We ran r2SCAN on HSE06 geometries on the complex formed by substitutional beryllium on the boron site and a nitrogen monovacancy (BeB–VN) in h-boron nitride (at the measured lattice, charge +1, spin 1/2, about Cs symmetry, nucleus: Be with 3 N at 1.56 to 1.92 Å, part of the defect, 3.0 Å from the atom with the most spin) (remark: this charge is never the stable one; the sign means little, as η is near 1) and found that its quadrupole coupling eQVzz/h of ⁹Be is -2.22 MHz.